Calculated properties

## copper zinc silicon selenide (Cu2ZnSiSe4) (I-4, no. 82), neutral zinc-on-copper antisite defect (ZnCu) (site 2 of 2), 32-atom cell, from the pure elements
PET-OMAD-S (machine-learned potential) results
E_form: -0.2 eV

## Ti2VCN2 (P-3m1), Nb substituting for V, 1 in 4
PET-OMat-S (machine-learned potential) results
substitutional energy: 0.2 eV

## SrCaF4 (strontium calcium fluoride) (P4/mmm, no. 123), neutral vacant calcium site (VCa), 48-atom cell, from the pure elements
DFT-PBEsol results
E_form: 13.8 eV

## sodium zinc antimonide (NaZnSb) (P4/nmm, no. 129), (100) face, 6.6 Å film
DFT-PBEsol results
avg. NN distance r_NN: 2.807 Å
slab thickness between the outermost nuclei: 4.914 Å
shortest nearest-neighbor distance: 2.589 Å

## MnP-type vanadium monosulfide(001) surface, 5.7 Å film
DFT-PBEsol results
density of states N(E) averaged over approximately E_F ± 0.2 eV: 0.905 states/eV per atom

## TaNbP2O10 (P4mm), neutral Ta-on-P antisite, 28-atom cell, from the pure elements
DFT-PBE results
remark: doubtful
E_form: -0.7 eV

## Mg2CdZnO4 (Cm), Ga substituting for Cd (site 2 of 2), 1 in 4
AM05 results
calculated widest band gap in the vicinity of the Fermi level: 1.096 eV
calculated ε(lowest unoccupied) − ε(highest occupied): 0.000 eV

## GdCo3Ni2 intermetallic (Cmmm, no. 65)
MACE-MPA-0 (machine-learned potential) results
remark: not the ground state
bulk elastic modulus: 156 GPa

## silver metagermanate (Ag2GeO3) (Pmmn, no. 59), (100) face, 4.6 Å film
PET-OMAD-S (machine-learned potential) results
specific surface energy: 0.8 J/m^2

## Cu4SnN4 (copper tin nitride) (P-43m, no. 215), nitrogen-site sulfur (SN), 1 in 16
DFT-PBE results
a-axis lattice constant: 4.849 Å
mean distance between the dopant and its 5 nearest neighbours: 2.374 Å
change in average atomic volume: 2.558 %

## La3AlGa2O9 (lanthanum aluminum gallium oxide) (P-3m1, no. 164)
DFT-PBE results
calculated band-gap energy: 3.4 eV

## LiInAsCl (R3m), (11-20) surface, 6.3 Å film
HSE06@PBE results
ionisation energy: 5.5 eV

## InGa4P3As2(010) surface (Cm, no. 8), 4.0 Å film
DFT (LDA) results
ionisation energy: 5.5 eV

## Ru5Ir intermetallic (P-6m2, no. 187)
DFT-PBEsol results
a-axis lattice constant: 2.697 Å
length of lattice vector c: 12.80 Å

## Mo2Ni3P (molybdenum nickel phosphide) (P63/mmc, no. 194)
DFT (LDA) results
density of states N(E) averaged over approximately E_F ± 0.4 eV: 0.849 states/eV per atom

## Ge2As2Te5 (P-3m1, no. 164), germanium-site bismuth (BiGe), 1 in 8
rev-vdW-DF2 results
a-axis lattice constant: 4.193 Å
length of lattice vector c: 16.49 Å
mean distance between the dopant and its 6 nearest neighbours: 3.103 Å
change in average atomic volume: 1.006 %